Crystal; Symmetry; Case; Functional; Result
TaVCN; Cm; -; PET-MAD-S 1.6 (machine-learned potential); "modulus of rigidity (Hill average) 189.3 GPa; aggregate Young's modulus Y (VRH) 460.8 GPa; ν (Hill average) 0.217; longitudinal acoustic velocity (polycrystalline average) 7.027 km/s; shear sound speed (polycrystalline) 4.225 km/s; Debye temperature (elastic) 643.7 K"
SnCdSeTe; Pmm2; -; GGA-PBEsol; Debye temperature (elastic) 192.1 K
Cu3Au-type PdCu3; -; -; GGA-PBE; "density of states within about 0.2 eV of the Fermi energy 0.391 states/eV per atom; average electron speed at the Fermi level 6.781 10⁵ m/s; Drude ħω_p (rms average over x, y and z) 6.860 eV; orientation-averaged ρλ product 8.202 10⁻¹⁶ Ω m²"
PZT 50/50; R3m; -; GGA-PBEsol; ΔH_f -2.49 eV per atom
CaAl2HfO6; Imm2; -; PET-OMat-S (machine-learned potential); V/N 10.2 Å3/atom
NaBiO2; P63/mmc; -; GGA-PBE; ΔH_f -1.13 eV per atom
CdHgSe2; P3m1; -; GGA-PBEsol; B_0 52 GPa
cupric oxide; P42/mmc; (001) biaxial strain, ε = -0.75%; PBE+D3(BJ); "density of states within about 0.2 eV of the Fermi energy 0.550 states/eV per atom; average electron speed at the Fermi level 3.009 10⁵ m/s"